Computed values

YMn₃O₅ (P6₃/mmc) by r²SCANh => formation energy -2.57 eV per atom
zinc-blende InAs (F-43m) by r2SCAN => formation energy -0.39 eV per atom [measured: formation enthalpy -58.6 kJ/mol (298 K)]
TbTiTaN₄ (P2₁/c) by r2SCAN => formation energy -1.64 eV per atom
Ca5Fe2(CO3)8 (P1) by r2SCAN => formation energy -2.06 eV per atom
ZrRuO₄ (P2₁2₁2) by r2SCAN => formation energy -2.33 eV per atom
Ni₂O₃ (Fdd2) by r²SCAN+U => formation energy -0.83 eV per atom [measured: Ni2O3 (phase not stated): formation enthalpy -489.5 kJ/mol]
KCuMnF₆ (P4₂/mmc) by r²SCAN+U => formation energy -2.56 eV per atom
Sb₂Te₃ (Pbcn) by r2SCAN => formation energy -0.04 eV per atom [measured: Sb2Te3 (rhombohedral, R-3m): formation enthalpy -56.5 kJ/mol (298 K)]
Sr3VO5 (Pnma) by r²SCAN+U => formation energy -2.94 eV per atom
YNbPd₂Se₅ (P1) by r²SCAN+rVV10 => formation energy -0.98 eV per atom
Si₂CO₆ (P4₂/mnm) by r²SCAN+rVV10 => formation energy -2.30 eV per atom
ZrN (Immm), NM calculation by r2SCAN => formation energy -1.52 eV per atom [measured: ZrN (B1, Fm-3m): formation enthalpy -365.5 kJ/mol]